Computed values

formula	system	functional	remark	result
amorphous In-Zn mixed oxide with a molar In-to-Zn ratio of 1:2	O atom (bonded to 1 In and 2 Zn; 3.03 Å from the defect) at interstitial H (charge -1; as a hydroxyl; nearest metals Zn at 2.5 Å, Zn at 2.6 Å, Zn at 2.6 Å, In at 2.7 Å and In at 2.7 Å)	HSE06 on r2SCAN geometries	such values missed their lab check; a learned potential made the glass; it may ionize in a larger cell; metals trap two of the electrons, and in HSE06 such forms are almost never as stable as charge +1; includes a lasting rearrangement of the glass	¹⁷O quadrupole coupling constant (C_Q) 3.71 MHz
amorphous In-Ga mixed oxide with a molar In-to-Ga ratio of 2:1	O atom (bonded to 3 In; 3.80 Å from the defect) at two interstitial H from a split H2 (charge 0; as one H on metal and a hydroxyl; the metals nearest to either H are In at 1.7 Å, Ga at 2.5 Å, In at 2.7 Å, In at 2.8 Å and In at 3.0 Å)	DFT-r2SCAN	such values missed their lab check; a learned potential made the glass	¹⁷O quadrupole coupling constant (C_Q) 2.74 MHz; quadrupolar asymmetry parameter ηQ 0.64
amorphous Ga-Zn mixed oxide with a molar Ga-to-Zn ratio of 1:2	O atom (neighbours Zn at 1.89 Å (which has 4 O), Zn at 1.92 Å (4 O), Zn at 1.94 Å (3 O), Zn at 2.14 Å (4 O); 3.03 Å from the defect) at interstitial H (charge -1; as H on metal; nearest metals Zn at 1.6 Å, Zn at 2.0 Å, Zn at 2.7 Å, Zn at 2.9 Å and Zn at 3.0 Å)	DFT-r2SCAN	such values missed their lab check; a learned potential made the glass; usually not the lowest form at this charge; includes a lasting rearrangement of the glass; the sign means little, as η is near 1	¹⁷O quadrupole coupling constant (C_Q) -3.42 MHz; quadrupolar asymmetry parameter ηQ 0.92
amorphous indium gallium zinc oxide with an atomic ratio of In:Ga:Zn = 1:4:1	O atom (bonded to 2 Ga and 1 Zn; 3.94 Å from the defect) at an O vacancy (charge +2; the missing O was bonded to 1 In and 2 Ga; nearest metals Ga at 2.1 Å, In at 2.1 Å, Ga at 2.6 Å, Ga at 3.0 Å and In at 3.5 Å)	HSE06 on r2SCAN geometries	such values missed their lab check; a learned potential made the glass	¹⁷O quadrupole coupling constant (C_Q) 6.48 MHz
amorphous indium gallium zinc oxide with an atomic ratio of In:Ga:Zn = 2:3:1	O atom (bonded to 1 In and 2 Ga; 3.93 Å from the defect) at interstitial H (charge -1; as H on metal; nearest metals Ga at 1.6 Å, Ga at 2.3 Å, Ga at 2.5 Å, Ga at 2.7 Å and Ga at 3.0 Å)	LAK on r2SCAN geometries	such values missed their lab check; a learned potential made the glass; usually not the lowest form at this charge	¹⁷O quadrupole coupling constant (C_Q) 4.49 MHz
amorphous Ga-Zn mixed oxide with a molar Ga-to-Zn ratio of 2:1	O atom (bonded to 2 Ga and 1 Zn; 3.71 Å from the defect) at interstitial H (charge +1; as a hydroxyl; nearest metals Ga at 2.3 Å, Zn at 2.5 Å, Zn at 2.5 Å, Ga at 2.9 Å and Ga at 3.1 Å)	LAK on r2SCAN geometries	such values missed their lab check; a learned potential made the glass	¹⁷O quadrupole coupling constant (C_Q) 4.78 MHz
amorphous In-Zn mixed oxide with a molar In-to-Zn ratio of 2:1	O atom (bonded to 2 In and 1 Zn; 1.79 Å from the defect) at interstitial H (charge -1; as a hydroxyl; nearest metals Zn at 2.1 Å, Zn at 2.4 Å, In at 2.7 Å, In at 2.8 Å and In at 2.9 Å)	HSE06 on r2SCAN geometries	such values missed their lab check; a learned potential made the glass; it may ionize in a larger cell; metals trap two of the electrons, and in HSE06 such forms are almost never as stable as charge +1	¹⁷O quadrupole coupling constant (C_Q) -3.00 MHz
amorphous In-Zn oxide (In:Zn = 1:1)	O atom (bonded to 4 In at 2.21 to 2.30 Å), defect-free, quenched sample 5	HSE06 on r2SCAN geometries	such values missed their lab check; a learned potential made the glass	¹⁷O quadrupole coupling constant (C_Q) -2.03 MHz